Simulation summary

Q: What does PET-OMat-S (machine-learned potential) give for orthorhombic Ag$_{3}$Cu$_{3}$In$_{2}$ (space group Pmm2)?
A: The lowest zone-center optical phonon frequency (negative if imaginary) is 67.65 cm-1.

Q: What does PBEsol give for tetragonal In$_{2}$AlSb$_{3}$ (space group I$\bar{4}$m2) (remark: without LO-TO splitting)?
A: The top zone-centre optical mode is 304 cm-1.

Q: What does SevenNet-l3i5+D3(BJ) (machine-learned potential) give for zinc-blende HfC (+1.2% uniaxial deformation along [111])?
A: The strain energy per atom is 1.048 meV atom⁻¹ and the applied uniaxial stress (σ > 0 for tension) is 1.796 GPa.

Q: What does PBE give for trigonal CsTlCl$_{2}$ (space group P$\bar{3}$m1) (keeping the CsTlBr$_{2}$ lattice) (remark: without LO-TO splitting)?
A: The top zone-centre optical mode is 118 cm-1.

Q: What does r2SCAN give for cubic Au$_{6}$AsPO$_{8}$ (space group P23) (keeping the Ag$_{6}$AsPO$_{8}$ lattice)?
A: The mean distance to the closest neighbouring atom is 1.896 Å and the average distance from the Au site to its 4 nearest neighbors is 2.372 Å.

Q: What does PET-OMat-S (machine-learned potential) give for tetragonal LuScAlN$_{3}$ (space group I4mm)?
A: The atomic volume is 11.4 Å³ per atom.

Task: estimate the revPBE result for orthorhombic RuCo$_{2}$PtAl$_{4}$ (space group Cmmm) (-1% isotropic strain within the (001) plane).
Answer: electronic DOS in a window of about ±0.2 eV centered on the Fermi energy 0.333 states/eV per atom

Task: estimate the MACE-MPA-0 (machine-learned potential) result for tetragonal CoFePdNi$_{5}$ (space group P4/mmm).
Answer: atomic volume 11.7 Å³ per atom